DFT results

[isotropic Eliashberg theory in r2SCAN] CaIrSi2 in Cmcm: Tc obtained from the isotropic Eliashberg equations with the r²SCAN functional = 3.3 K